{"compound": "gas-phase dissociation AsMe2(NEtMe)⁺ → AsMe(NEtMe)⁺ + CH3", "method": "ωB97M-V//ωB97X-D3(BJ)", "remark": "not checked against measurements", "energy change on dissociation at 0 K [eV]": 1.63}
{"compound": "(100) silicon with a 2×1 dimer reconstruction and every dimer atom singly Cl-terminated", "system": "etch step (*Si)2SnCl2 + Cl2(g) → (*Si)SnCl3 + *SiCl (Cl2 breaking the Sn-Si back bond; once the site has reacted with 1 Cl2; Sn in place of the reacting Si atom), supercell cross-section 1.18 nm²", "method": "rev-vdW-DF2//r²SCAN+rVV10", "remark": "not checked against measurements; includes the strain of a crowded layer; other bonds change too", "energy of the product state with respect to the non-interacting reactants [eV]": -2.73}
{"compound": "amorphous-phase Ta3N5", "system": "reaction Ta-N + H2S → Ta-SH + H-N of one molecule with one Ta-N bond, one typical reaction site, bond length 2.09 Å, first shell of the attacked Ta: 5 N, of the leaving N: 4 Ta at 97°, 99° and 148° to the bond", "method": "transition-state theory on r²SCAN+rVV10", "remark": "not checked against measurements; a learned potential made the glass; other bonds change too; the search is unsure in glasses with a metal; the attacked bond doesn't fully break; no tunnelling or back reaction", "log₁₀ of the elementary-step rate constant in s⁻¹ once the molecule has reached the bond, at 400 °C": 10.9, "log10 of the number of reactions per bond per second at 400 °C when equilibrated with the gas at 1 bar": -10.1, "log₁₀ of the elementary-step rate constant in s⁻¹ once the molecule has reached the bond, at 900 °C": 11.9, "log10 of the number of reactions per bond per second at 900 °C when equilibrated with the gas at 1 bar": -3.7}
{"compound": "a 6-layer stack of WS2 in AbA BcB CaC BcB CaC BcB stacking", "system": "sites lettered from the bottom, anions in capitals", "method": "r²SCAN+rVV10", "lattice constant a (taken from the isolated layer and kept fixed) [angstrom]": 3.173, "electrostatic potential step Δφ across the slab (vacuum above minus below) [mV]": -54.9, "P_2D (out of plane, positive upward) [pC/m]": -0.486}
{"compound": "unmodified ruthenium (0001)", "system": "ordered monolayer of the phosphonic acid C12H27O3P (R-PO(OH)2 → RPO3H* + ½ H2, R = dodecyl), molecules packed at 4.54 per nm², 2 to a cell", "method": "BEEF-vdW on rev-vdW-DF2 geometries", "remark": "not checked against measurements", "reaction energy per molecule relative to the uncoated surface and gas-phase molecules (negative = favorable) [eV]": -2.08, "bare-surface work function Φ0 [eV]": 5.23}
{"compound": "MeOH adsorbed on zinc-blende ZnS(110), with one H2S for each top Zn, a third of them split into SH and H", "system": "coverage 0.82 per nm², intact", "method": "HSE06-D3//r²SCAN+rVV10", "remark": "not checked against measurements; the surface is metastable, as it has a lower form", "ΔE_ads (negative means binding) [eV]": -0.59}
{"compound": "SnF4 (001) surface", "system": "reaction Sn(NH2)3* + F* → Sn vacancy + SnF(NH2)3(g) at a top Sn atom (originally bonded to 6 F), 1.65 nm^2 surface supercell", "method": "ωB97M-V//r²SCAN+rVV10", "remark": "not checked against measurements", "ΔE_des of the etch product [eV]": 5.38}
{"compound": "the reactant complex of the gas-phase oxidative addition RhCl(CO) + HF → RhHClF(CO)", "system": "triplet", "method": "r²SCAN-D4//ωB97X-D3(BJ)", "remark": "not checked against measurements", "298 K enthalpy referenced to the isolated reactants [kJ/mol]": -49.1}
{"compound": "β-Si3N4", "system": "aluminum-on-silicon substitution adjacent to a carbon-on-nitrogen substitution (Al_Si–C_N), lowest-energy configuration for each charge state", "method": "DD-r²SCAN", "remark": "not checked against measurements", "donor level (+/0) above Ev [eV]": 0.78, "dε(+1/0)/dP, referenced to the VBM [meV/GPa]": -3, "pressure coefficient of EC − ε(+1/0) [meV/GPa]": 17}
{"compound": "Ge dangling bond backed by two Si and one Ge near the interface of SiO2 on relaxed Si0.25Ge0.75(001)", "system": "0.9 Å into the Si0.25Ge0.75 from interface 1, total charge 0, reaction: Ge-H + H′2 → Ge-H′ + HH′", "method": "HISS", "remark": "one path at one site in one model; the same calculation in HSE06 missed its lab check", "forward energy barrier [eV]": 3.24}
{"compound": "vapor-phase conversion of Sn(CH3)4 and CF3 into Sn(CH2)(CH3)3 and CHF3 by an abstraction mechanism", "method": "transition-state theory with Eckart tunneling on PW6B95-D3(BJ)//ωB97X-D3(BJ)", "common logarithm of the high-pressure limiting rate coefficient in cm³ molecule⁻¹ s⁻¹ at 100 °C": -17.1, "common logarithm of the high-pressure limiting rate coefficient in cm³ molecule⁻¹ s⁻¹ at 200 °C": -16.4, "common logarithm of the high-pressure limiting rate coefficient in cm³ molecule⁻¹ s⁻¹ at 300 °C": -15.9, "common logarithm of the high-pressure limiting rate coefficient in cm³ molecule⁻¹ s⁻¹ at 400 °C": -15.5}
{"compound": "an N vacancy with added O near the interface of SiO2 on Si3N4", "system": "0.7 Å into the amorphous Si3N4 from interface 1", "method": "HSE06", "remark": "one site in one model; this method missed its lab check", "one third of the trace of the 29Si hyperfine tensor A, atom with the most spin, charge state 0 [MHz]": -1282.9}
{"compound": "amorphous InGaZnO4 slab bearing 6.9 OH per square nanometer of surface", "system": "band of the Si-O stretch of OH bonded to Si (mixed with the bend of OH bonded to Ga and In; bend of OH bonded to two Zn; one mode per cell) at the reacting site after the step O-SiH3* + H2O → O-SiH2(OH)* + H2 (earlier: SiH3(NiPr2) binds at O-H and loses NiPr2 as HNiPr2), supercell cross-section 1.2 nm²", "method": "rev-vdW-DF2", "remark": "not checked against measurements; one small patch, and a learned potential made the glass; the product may have lower forms", "infrared intensity per cell for polarization perpendicular to the surface [km/mol]": 9.9}
{"compound": "monoclinic HfO2", "space_group": "P2_1/c", "system": "osmium-on-hafnium substitution (Os_Hf), charge -2, atom: O with 3 Hf at 2.12 to 2.23 Å and 1 Os at 2.33 Å, 2.3 Å from the defect", "method": "r²SCAN ΔSCF", "remark": "such values missed their lab check", "O 1s core-level shift relative to the same site in the perfect crystal [eV]": -0.87, "O 1s core-level binding energy shift relative to the average over O sites in the perfect crystal [eV]": -0.62, "initial-state contribution to the O 1s core-level shift relative to the same site in the perfect crystal [eV]": -0.62, "core-hole screening component of the oxygen 1s XPS chemical shift vs. the same crystallographic site in the defect-free crystal [eV]": -0.25}
{"compound": "one F atom replacing one O atom in amorphous In-Ga oxide (In:Ga atomic ratio 1:5)", "system": "site-averaged", "method": "HSE06 (relaxed in HSE06)", "remark": "a learned potential made the glass; not checked against measurements", "Fermi level, counted upwards from the conduction band minimum, at which the ion takes two electrons and parts into a neutral O vacancy and a distant ion (charge +1) [eV]": 0.36}
{"compound": "α-cristobalite SiO2(101) with 4.9 Q³ silanols/nm²", "system": "O atom (in C4H12NO3Si; bonded to 2 O) of the adsorbed product of the step O-SiH2(NEt2)* + O3 → O-SiH(NEt2)(OOOH)* (earlier: SiH2(NEt2)2 binds at O-H and loses NEt2 as HNEt2), surface concentration Γ = 0.61 nm⁻²", "method": "PBEsol ΔSCF on r²SCAN+rVV10 geometries", "remark": "its lab check passed, but had no case like this; the product may have lower forms; less sure, as electrons probably drifted into a level that the hole pulls down", "O 1s BE (vs. E_vac of the adsorbate-free surface, one-point calibration to experiment) [eV]": 540.99, "O 1s binding energy shift relative to the substrate peak [eV]": 3.05}
{"compound": "amorphous-phase MgAl2O4", "system": "reaction Al-O + HF → Al-F + H-O of one molecule with one Al-O bond, single representative site, bond length 1.77 Å, nearest neighbors 4 O for the attacked Al and 1 Al and 3 Mg for the leaving O, whose other bonds lie at 104°, 115° and 128° to the breaking bond", "method": "r²SCAN on r²SCAN+rVV10 geometries", "remark": "the same calculation in r2SCAN+rVV10 missed its lab check on reaction energies; a learned potential made the glass; other bonds change too; the search is unsure in glasses with a metal; the molecule falls apart with no barrier; the attacked bond doesn't fully break", "reaction energy ΔE referenced to the isolated molecule and the bare glass, negative if favorable [eV]": -0.29}
{"compound": "transition state for the gas-phase ligand-exchange reaction VOCl3 + SiH(CH3)3 → VH(O)Cl2 + SiCl(CH3)3", "system": "via the spin-singlet route", "method": "ωB97X-D3(BJ)", "magnitude of the imaginary vibrational frequency [cm-1]": 185, "V···Si separation in the additional bonding contact between the reactants [angstrom]": 3.10, "MBO of the extra V–Si bond between the two reactants": 0.22, "sum of Hirshfeld charges on the atoms of the first reactant [e]": -0.20}
{"compound": "bare α-Al2O3(0001)", "system": "surface O atom (bonded to 5 Al; 2.2 Å below the adsorbate-free surface's top heavy atom; one of 2 alike) beside reacted SF4 (split into F3S (on O) and F (on Al)), coverage 0.73 per nm²", "method": "PBEsol ΔSCF on r²SCAN+rVV10 geometries", "remark": "its lab check passed, but had no case like this; other products may be lower", "O 1s BE (vs. E_vac of the adsorbate-free surface, one-point calibration to experiment) [eV]": 535.77, "O 1s binding energy shift relative to the substrate peak [eV]": 0.30}
{"compound": "Al(CH3)2ClI* + ZrI3* → Zr(CH3)I3* + Al(CH3)ClI* on the Al-terminated (110) surface of D0₂₃ ZrAl3", "method": "rev-vdW-DF2", "remark": "this method puts whole depositions too far uphill", "reaction energy E_rxn, non-interacting separate adsorbates [eV]": -0.75}
{"compound": "RuCl2(CO)3* dissociation to RuCl2(CO)2* and CO* on the Al-terminated RuAl(100) surface at a precoverage of 3.7 Cl nm⁻²", "system": "cell cross-section 1.07 nm^2", "method": "RPBE//rev-vdW-DF2", "remark": "the search may have missed a lower arrangement of the layer", "activation energy from the adsorbed reactant [eV]": 1.29, "Ea,app (from the gas-phase reactant) [eV]": -0.96, "TS energy shift, covered minus clean surface, gas-referenced [eV]": 1.22}
{"compound": "parallel bilayer of GeI2 in AbC CaB stacking", "system": "anion positions in capital letters, lowest atomic plane first", "method": "LDA", "remark": "not checked against measurements", "total energy referenced to the AbC AbC stacking order [meV per unit cell]": 68.86, "distance from the top atomic plane of the lower layer to the bottom atomic plane of the upper layer [angstrom]": 3.935}
{"compound": "one Ca atom on free-standing monolayer 1H-WSe2 with O in place of one Se of the upper face", "system": "where it lands from above", "method": "r²SCAN+rVV10", "net atomic charge of Ca from Bader analysis [e]": 1.24, "closest Ca–O distance [angstrom]": 2.15, "closest Ca–Se distance [angstrom]": 3.04, "closest Ca–W distance [angstrom]": 3.34}
{"compound": "additional palladium atom in the amorphous W2C matrix", "system": "largest interstitial voids as initial sites, relaxed, arithmetic mean over sites", "method": "PBEsol on r²SCAN geometries", "remark": "not checked against measurements; a learned potential made the glass; the glass settled further at some sites; an estimate, as the glass settled further at some sites", "solution energy with respect to elemental bulk Pd [eV]": 0.68}
{"compound": "bilayer of GaSe-type In2SeTe (Te-In-In-Se from the bottom) on GaSe-type In2SeTe (Se-In-In-Te from the bottom) sliding from AbbA BaaB to AbbA CbbC stacking", "system": "anion positions in capital letters, lowest atomic plane first", "method": "r²SCAN+rVV10", "remark": "not checked against measurements", "peak interlayer shear stress (out of AbbA BaaB stacking) [MPa]": 289}
{"compound": "I in place of one Ta atom 3.3 Å below the N-terminated ε-TaN(10-11) surface", "method": "r²SCAN+rVV10 on rescaled rev-vdW-DF2 geometries", "remark": "the same calculation in rev-vdW-DF2 missed its lab check on pure metals", "E_sub (I from HI(g) − ½H2(g), Ta to Ta(s)) [eV]": 8.04}
{"compound": "a-InZnO (In:Zn = 1:3)", "system": "O atom (neighbours Zn at 1.97 Å (which has 4 O), Zn at 2.01 Å (4 O), In at 2.10 Å (5 O), In at 2.34 Å (6 O)), sample 5, generated by quenching, no defect introduced, smeared by 1 eV, energy axis anchored to the peak position measured for ZnO", "method": "LAK with a full core hole on r²SCAN geometries", "remark": "not checked against measurements; a learned potential made the glass", "absolute height of the 1st of 2 peaks in the oxygen K-edge absorption spectrum [Mb]": 1.12, "σ_peak (O K-edge, 2nd of 2 peaks) [Mb]": 0.61}
{"compound": "O-vacancy defect near the interface between GeO2 and Ge(001)", "system": "0.6 Å into the amorphous GeO2 from interface 1, total charge 0, reaction: among the atoms of Ge-Ge + HCl, a step that breaks Ge-Ge and O-H and forms Ge-Cl, Ge-O, Ge-H and Ge-O", "method": "r2SCAN", "remark": "one path at one site in one model; may include a change elsewhere in the stack; not checked against measurements", "IS energy referenced to the separated reactants, neutral site and gas-phase HCl [eV]": 0.74, "relative energy of the final state (zero: separated neutral site and HCl gas molecule) [eV]": -0.97}
{"compound": "a-GaZnO (Ga:Zn = 1:1)", "system": "O atom (bonded to 3 Zn; 3.25 Å from the defect) at an O vacancy holding one H (charge -1; as H on metal; the missing O was bonded to 1 Ga and 2 Zn; nearest metals Ga at 1.7 Å, Zn at 2.0 Å, Zn at 2.3 Å, Zn at 2.8 Å and Ga at 3.6 Å)", "method": "HSE06 on r²SCAN geometries", "remark": "such values missed their lab check; a learned potential made the glass; it may ionize in a larger cell; metals trap two of the electrons", "electric quadrupole coupling constant C_Q of the O-17 nucleus [MHz]": 5.33}
{"compound": "single Sc-for-Si substitution in the terminating Si plane of ZrSi2(021)", "system": "lattice parameters c < a < b", "method": "rev-vdW-DF2", "remark": "this method missed its lab check on pure metals", "formation energy of substitutional Sc on the Si site (referenced to the elemental solids) [eV]": 0.61, "energy of segregation from the corresponding site 5.6 Å deep to this site (negative if favorable) [eV]": -0.60}
{"compound": "Si-O bond cleavage of Si(OH)F2-OH by aqueous HF together with H3PO4", "system": "3 extra explicit H2O, [preassociated etchant] = 1 M, associative mechanism", "method": "ωB97M-V/SMD//B3LYP-D4", "remark": "this method missed its lab check", "gas-phase ΔEel part of the activation Gibbs energy at 25 °C [kJ/mol]": 2.1, "solvation contribution to the Gibbs free energy of activation (implicit solvent, 25 °C) [kJ/mol]": -38.1, "ΔZPE‡ at 25 °C [kJ/mol]": 13.4, "ΔH_therm contribution to ΔG‡(25 °C) [kJ/mol]": -2.6, "entropic contribution (−TΔS‡) to the Gibbs free energy of activation at 25 °C [kJ/mol]": 57.8}
{"compound": "amorphous In-Ga-Zn oxide (In:Ga:Zn = 2:1:2)", "system": "O atom (neighbours Ga at 1.84 Å (which has 4 O), Ga at 1.85 Å (4 O), Zn at 1.98 Å (4 O)), defect-free, quenched sample 7", "method": "LAK ΔSCF on r²SCAN geometries", "remark": "not checked against measurements; a learned potential made the glass", "O 1s core-level shift (CLS) from the mean O binding energy in the pristine film [eV]": 0.72}